Calculated properties

compound & system & functional & H-O distance (bond that the reaction forms) [Å] & H-O Mayer bond order (bond that the reaction forms) \\
\hline
reactant complex of the gas-phase protolysis Cu(P(CH3)3)(acac) + CH3OH → Cu(P(CH3)3)(CH3O) + Hacac & singlet; Hacac: acetylacetone (enol), acac: acetylacetonate & ωB97X-D3(BJ) & 1.76 & 0.07 \\
product complex of the gas-phase silylation Ir(acac)3 + SiH4 → Ir(SiH3)(acac)2 + Hacac & singlet; Hacac: acetylacetone (enol), acac: acetylacetonate & ωB97X-D3(BJ) & 1.01 & 0.86 \\